DFT results

Crystal & Case & Theory & Remark & Result \\
\hline
ZrO₂ + 6.25 at.% Sn (cation basis), orthorhombic Pbca, antipolar & polar-phase (111) in-plane lattice, ε∥ = -2%, this phase in its lowest-energy epitaxial orientation, single quasirandom Zr₃₀Sn₂O₆₄ supercell & DFT-LDA & not checked against measurements & energy relative to the polar Pca21 film -21.3 meV per formula unit \\
(1̄11)-oriented β-ZrF₄ surface & reaction Zr(NMe2)* + F* + Ga(NMe2)3(g) → Zr(NMe2)2* + GaF(NMe2)2(g) at a top Zr atom (originally bonded to 6 F), surface unit cell of 1.80 nm² & ωB97M-V//r2SCAN+rVV10 & not checked against measurements; a state may be metastable & reaction energy of the ligand's uptake 0.53 eV \\
amorphous Ga2O3 & O atom (bonded to 3 Ga; 2.68 Å from the defect) at an O vacancy (charge +2; the missing O was bonded to 3 Ga; nearest metals Ga at 1.9 Å, Ga at 2.1 Å, Ga at 2.4 Å, Ga at 3.5 Å and Ga at 3.5 Å) & r²SCAN & not checked against measurements; a learned potential made the glass; without the cell's charged background, about 0.2 eV higher per unit of positive charge; with the core hole its sign may differ & initial-state O 1s binding-energy shift (relative to its element's mean in the defect-free film) 0.19 eV; initial-state O 1s binding-energy shift (relative to the same atom without the defect) 0.40 eV \\
fluorine-terminated m-ZrO₂(1̄11) with a F surface density of 18.0 nm⁻² & reaction Zr(NH3)* + NH3(g) → Zr(NH3)2* at a top Zr atom (originally bonded to 6 F; already out on the surface, 6.4 Å from its lattice site), after surface restructuring, in a cell of 1.33 nm² & HSE06-D3(BJ)//r2SCAN+rVV10 & not checked against measurements; includes a rearrangement of the surface; the last uptake includes an O atom's return to its site; the surface has many rebuilt forms, and lower ones may exist; the surface is metastable, as it has a lower form & reaction energy of the ligand's uptake -1.62 eV \\